DFT results

[rev-vdW-DF2] Co(0001) with adsorbed PCl3 and no other surface species or termination layer, associative (non-dissociative) adsorption at 1.19 nm⁻² (remark: at best metastable, as a reacted form is lower in r2SCAN+rVV10): min. d(P–Co), adsorbate P to surface Co = 2.05 Å
[vdW-DF2] PCl3 on unpassivated CoSi2(111), Si-Co-Si trilayer-terminated, associative (non-dissociative) adsorption at 0.91 nm⁻² (remark: at best metastable, as a reacted form is lower in r2SCAN+rVV10): min. d(P–Co), adsorbate P to surface Co = 2.17 Å